Formula, System, Theory, Remark, Result
zirconium solute at the Σ9 (221)[1-10] coincidence-site-lattice symmetric tilt boundary in bcc molybdenum, 1 solute atom per 0.89 nm², r2SCAN, only its sign was checked against measurements, "Rice-Wang change in work of separation per solute atom, solute left in its as-cleaved position (negative if embrittling) 0.38 eV; work of separation with solute minus that without, per area (solute not moved to another surface site after cleavage) 0.07 J/m2"
interstitial C at the Σ5 (210)[001] symmetric tilt grain boundary in fluorite NiSi2, one solute atom per 1.30 nm², PBEsol, not checked against measurements; the cut leaves faces that lie above the crystal's plain ones, "Rice-Wang change in work of separation per solute atom, solute left in its as-cleaved position (negative if embrittling) 0.54 eV"
P on the Al site at the coincidence interface between NiAl(110) and O-terminated α-quartz SiO2(0001), "solute coverage 1 atom per 1.74 nm², 15:8 coincidence cell, 30° rotation, SiO2 strained 2.9% and 0.8%", RPBE, "the same calculation in r2SCAN missed its lab check; an idealized interface, with no sites tried inside the SiO2; the partner has distorted; the conductor would break within itself first; the fracture surfaces are metastable; the bare oxygen-rich face may have a lower form", "Rice-Wang change in work of separation per solute atom, solute on the NiAl fracture surface (negative if embrittling) -1.09 eV"
Ru at the Σ11 (113)[1-10] symmetric tilt grain boundary in fcc Rh, one solute atom per 0.84 nm², r2SCAN, only its sign was checked against measurements, "change in Griffith work of interfacial separation per solute atom (Rice-Wang, negative if embrittling), solute at the energetically preferred site on either fracture surface 0.00 eV; solute-induced change in work of separation, with the solute at its most stable site on either fracture surface 0.00 J/m2"
S substituting for Al at the coincidence interface of Al3Sc(111) with Ta-terminated WC-type TaN(0001), "solute coverage 1 atom per 0.87 nm², 1:4 coincidence cell, 0° rotation, TaN strained -1.6% and -1.6%", PBEsol, "the same calculation in r2SCAN missed its lab check; an idealized interface, with no sites tried inside the TaN; the conductor would break within itself first", "Rice-Wang change in work of separation per solute atom, solute on the Al3Sc fracture surface (negative if embrittling) -1.31 eV"
interstitial C at the coincidence interface of Si-terminated NiSi2(111) with Ti-terminated TiN(111), "one solute atom per 0.88 nm², matched at 7:12 surface cells, rotated by 10.9°, TiN strained by -2.8% and -2.8%", PBEsol, "the same calculation in r2SCAN missed its lab check; an idealized interface, with no sites tried inside the TiN; the conductor would break within itself first", "Rice-Wang change in work of separation per solute atom, solute on the TiN fracture surface (negative if embrittling) -0.90 eV"
Ru on the Sc sublattice at the Σ5 (310)[001] symmetric tilt GB of Cu3Au-type Al3Sc, 1 solute atom per 1.06 nm², r2SCAN, not checked against measurements, "Rice-Wang change in work of separation per solute atom, solute left in its as-cleaved position (negative if embrittling) 1.57 eV; work of separation with solute minus that without, per area (solute not moved to another surface site after cleavage) 0.24 J/m2; solute segregation energy to the free surface of Al3Sc, substitutional bulk reference, no migration to another surface site after cleavage (negative favours segregation) 0.49 eV"
P at the Σ5 (310)[001] symmetric tilt grain boundary in fcc Ir, one solute atom per 0.94 nm², r2SCAN, only its sign was checked against measurements, "Rice-Wang change in work of separation per solute atom, solute left in its as-cleaved position (negative if embrittling) -1.70 eV; work of separation with solute minus that without, per area (solute not moved to another surface site after cleavage) -0.29 J/m2"